Crystal, Space group, Theory, ΔE_f [eV atom⁻¹], lab value
CaBe(CO3)2, Pc, r2SCAN, -2.22, -
palladium zirconium fluoride (PdZrF8), "C2/c, No. 15", r²SCAN+rVV10, -2.68, -
SrYMnFeO6, "R3, No. 146", r²SCAN+U, -2.68, -
potassium barium telluride (K2BaTe2), "Cmc21, No. 36", r²SCAN+rVV10, -1.53, -
CaMnTiN3, C2/m, r2SCAN, -1.30, -
magnesium antimonide (MgSb5), "P-3m1, No. 164", r²SCAN+rVV10, -0.10, -
intermetallic YV6W, "P4/nmm, No. 129", r2SCAN, 0.03, -
iron nickel antimonide (Fe3Ni3Sb4), "C2/m, No. 12", r²SCAN+rVV10, -0.14, -
Y2MnNi, I41md, r2SCAN, -0.16, -
Li13Co8Ni8H15, I4/mmm, r2SCAN, -0.25, -
calcite-type indium orthoborate, "R-3c, No. 167", r2SCAN, -2.29, -
intermetallic NbRu6Ga5, "Cmmm, No. 65", r2SCAN, -0.44, -
iridium tungsten oxide (Ir2WO7), "P21/c, No. 14", r²SCAN+rVV10, -1.45, -
CoNi2B2, C2/m, r2SCAN, -0.27, -
GaTiSbO6, "Fdd2, No. 43", r²SCAN+rVV10, -2.31, -
barium iron tungsten nitride (Ba3FeWN5), "Pnnm, No. 58", r2SCAN, -0.92, -
GeTaN3, "P21/m, No. 11", r2SCAN, -0.70, -
AgAsS, "Pnma, No. 62", r²SCAN+rVV10, -0.10, -
lithium cobalt ruthenium silicide (Li4Co4RuSi), "P2/m, No. 10", PBEsol, 0.14, -
titanium germanide (TiGe), "Pnma, No. 62", r2SCAN, -0.63, -
iron cobalt germanide (FeCoGe2), "Pm-3m, No. 221", r2SCAN, 0.19, -
Fe5Si3, P63/mcm, r2SCAN, -0.24, formation enthalpy = -245 kJ/mol (298 K)
In2SbTe2, "P-3m1, No. 164", r²SCAN+rVV10, -0.23, -
silver mercury gallium sulfide (AgHg2GaS4), "I-4, No. 82", r2SCAN, -0.41, -